formula	symmetry	case	functional	remark	frequency of the lowest Γ-point optical mode (negative values denote imaginary frequencies) [1/cm]
MoW3O8	P-6m2, No. 187	-	r2SCAN+rVV10	-	17.27
Ti3Hf	P4/mmm, No. 123	[110], [001] shear strain component = +6.75%	r2SCAN meta-GGA	-	102.0
Al2TaTi	Pmmm, No. 47	-	DFT (PBEsol)	-	89.45
L10 CuNi	-	biaxial ε∥ = +1.5%, (100) plane	EAM (force field)	-	171.7
TaTi2HfSi4	Pmmm, No. 47	-	PET-OMAD-S (machine-learned potential)	-	-48.20
WMoS4	-	sheet	DFT-LDA	-	146.3
WSeTe	-	freestanding sheet	MACE-MPA-0 (machine-learned potential)	-	132.3
AgCu3O2	R-3m	-	SevenNet-l3i5 (machine-learned potential)	doubtful: it relaxed to a cell whose proportions differ from the given one's by over 8%	35.82
GeSnS2Se2	-	sheet	DFT (PBE)	-	75.71
BiNiSc	F-43m, No. 216	using the ScNiSb cell parameters	DFT-LDA	-	215.6
GaIn5SbAs5	Cm, No. 8	-	MACE-MPA-0 (machine-learned potential)	-	42.21
CdZnSc4O8	F-43m	-	MACE-MPA-0+D3(BJ) (machine-learned potential)	-	112.9
tetragonal MoO2	-	-	r2SCAN meta-GGA	-	160.4
SnPb4Te5	I4/mmm, No. 139	-	PET-MAD-S 1.6 (machine-learned potential)	-	-44.82
GaAu2	I4/mmm, No. 139	-	DFT (PBEsol)	-	86.03
PdTe2	P-3m1	at 6 GPa	DFT (PBE)	-	82.07